{"compound": "gas-phase dissociative ionization e⁻ + AlMe2(nBu) → AlMe2 + nBu⁺ (rearranged) + 2 e⁻", "method": "PBE0-D3(BJ)//ωB97X-D3(BJ)", "remark": "not checked against measurements", "thermochemical threshold energy at 0 K [eV]": 10.23}
{"compound": "electron ionization of gaseous GeI with loss of a neutral iodine atom to leave Ge⁺ + 2e⁻", "method": "CCSD(T)//ωB97X-D3(BJ)", "remark": "not checked against measurements", "thermochemical threshold energy at 0 K [eV]": 10.57}
{"compound": "gas-phase negative ion formation via e⁻ + SiF3(SH) → SiF2(SH)⁻ + F", "method": "B2GP-PLYP-D3(BJ)//ωB97X-D3(BJ)", "remark": "not checked against measurements", "thermochemical threshold energy at 0 K [eV]": 4.54}
{"compound": "dissociative (e,2e) ionization of gas-phase Zr(CF3)Cl3 to CF3⁺ and neutral ZrCl3", "method": "ωB97M-V//ωB97X-D3(BJ)", "remark": "not checked against measurements", "thermochemical threshold energy at 0 K [eV]": 11.74}
{"compound": "fragmentation of a free Te(OH) molecule into Te⁺ + OH⁻ by inelastic electron scattering", "method": "ωB97M-V//ωB97X-D3(BJ)", "remark": "not checked against measurements", "thermochemical threshold energy at 0 K [eV]": 9.90}
{"compound": "fragmentation of gaseous Ti(NH2)3 into Ti(NH2)2 and NH2⁻ upon electron capture", "method": "B2GP-PLYP-D3(BJ)//ωB97X-D3(BJ)", "remark": "not checked against measurements", "thermochemical threshold energy at 0 K [eV]": 3.44}
{"compound": "gas-phase dissociative electron attachment e⁻ + GeMe(OMe)2 → GeMe(OMe)⁻ + OCH3", "method": "r2SCAN-D4//ωB97X-D3(BJ)", "remark": "not checked against measurements", "thermochemical threshold energy at 0 K [eV]": 1.63}
{"compound": "the gas-phase dissociative electron attachment e⁻ + Si(vinyl)Cl3 → SiCl3 + C2H3⁻", "method": "B2GP-PLYP-D3(BJ)//ωB97X-D3(BJ)", "remark": "not checked against measurements", "thermochemical threshold energy at 0 K [eV]": 3.68}
{"compound": "gas-phase reaction e + GeS → S⁺ + Ge + 2e", "method": "CCSD(T)//ωB97X-D3(BJ)", "remark": "not checked against measurements; an atom's spin-orbit lowering may be too small", "thermochemical threshold energy at 0 K [eV]": 15.83}
{"compound": "gas-phase ion-pair formation e⁻ + SiCl3(NMe2) → SiCl2(NMe2)⁺ + Cl⁻ + e⁻", "method": "r2SCAN-D4//ωB97X-D3(BJ)", "remark": "not checked against measurements", "thermochemical threshold energy at 0 K [eV]": 7.76}
{"compound": "the gas-phase dissociative electron attachment e⁻ + ReOCl2 → ReCl2 + O⁻", "method": "B2GP-PLYP-D3(BJ)//ωB97X-D3(BJ)", "remark": "not checked against measurements", "thermochemical threshold energy at 0 K [eV]": 5.45}
{"compound": "gas-phase ion-pair formation e⁻ + Hf(tBu)Cl3 → Hf(tBu)Cl2⁺ (rearranged) + Cl⁻ + e⁻", "method": "PBE0-D3(BJ)//ωB97X-D3(BJ)", "remark": "not checked against measurements", "thermochemical threshold energy at 0 K [eV]": 8.30}
{"compound": "gas-phase dissociative electron attachment e⁻ + BCl(OMe) → BCl⁻ + OCH3", "method": "B2GP-PLYP-D3(BJ)//ωB97X-D3(BJ)", "remark": "not checked against measurements", "thermochemical threshold energy at 0 K [eV]": 4.31}
{"compound": "gas-phase dissociative electron attachment e⁻ + TaCl5(NMe3) → TaCl4(NMe3) + Cl⁻", "method": "PBE0-D3(BJ)//ωB97X-D3(BJ)", "remark": "not checked against measurements", "thermochemical threshold energy at 0 K [eV]": -0.03}
{"compound": "dissociative ionization of gaseous Ta(SiCl3)Cl4 by electron impact to give rearranged Ta(SiCl3)Cl3⁺, neutral Cl and 2 outgoing electrons", "method": "PBE0-D3(BJ)//ωB97X-D3(BJ)", "remark": "not checked against measurements", "thermochemical threshold energy at 0 K [eV]": 10.98}
{"compound": "dissociative electron attachment to gas-phase BH2(AsH3) yielding rearranged BH(AsH3)⁻ and H", "method": "r2SCAN-D4//ωB97X-D3(BJ)", "remark": "not checked against measurements; the neutral has a lower form", "thermochemical threshold energy at 0 K [eV]": 0.49}
{"compound": "the gas-phase ion-pair formation e⁻ + RuMeF2 → RuMeF⁺ + F⁻ + e⁻", "method": "r2SCAN-D4//ωB97X-D3(BJ)", "remark": "not checked against measurements", "thermochemical threshold energy at 0 K [eV]": 9.91}
{"compound": "gas-phase dissociative electron attachment e⁻ + GeCl3(OMe) → GeCl3⁻ + OCH3", "method": "PBE0-D3(BJ)//ωB97X-D3(BJ)", "remark": "not checked against measurements", "thermochemical threshold energy at 0 K [eV]": -0.34}
{"compound": "the gas-phase dissociative ionization e⁻ + Co(acac) → Co⁺ + acac + 2 e⁻", "system": "acac: acetylacetonato", "method": "PBE0-D3(BJ)//ωB97X-D3(BJ)", "remark": "not checked against measurements", "thermochemical threshold energy at 0 K [eV]": 11.29}
{"compound": "TiCl4⁺ + CO + 2e⁻ channel in electron ionization of gas-phase TiCl4(CO)", "method": "ωB97M-V//ωB97X-D3(BJ)", "remark": "not checked against measurements", "thermochemical threshold energy at 0 K [eV]": 11.30}
{"compound": "polar dissociation of an isolated MoCl2(CO)3 molecule to MoCl(CO)3⁺ and Cl⁻ by electron impact", "method": "PBE0-D3(BJ)//ωB97X-D3(BJ)", "remark": "not checked against measurements; a ground state's spin is unsure", "thermochemical threshold energy at 0 K [eV]": 7.95}
{"compound": "the gas-phase dissociative electron attachment e⁻ + HfF2(NMe2)2 → HfF2(NMe2) + NMe2⁻", "method": "B2GP-PLYP-D3(BJ)//ωB97X-D3(BJ)", "remark": "not checked against measurements", "thermochemical threshold energy at 0 K [eV]": 3.64}
{"compound": "gas-phase dipolar dissociation e⁻ + SeBr → Se⁺ + Br⁻ + e⁻", "method": "r2SCAN-D4//ωB97X-D3(BJ)", "remark": "not checked against measurements", "thermochemical threshold energy at 0 K [eV]": 8.95}
{"compound": "gas-phase formation of the bare Sc⁺ ion via e⁻ + Sc(OH) → Sc⁺ + OH + 2e⁻", "method": "B2GP-PLYP-D3(BJ)//ωB97X-D3(BJ)", "remark": "not checked against measurements", "thermochemical threshold energy at 0 K [eV]": 11.36}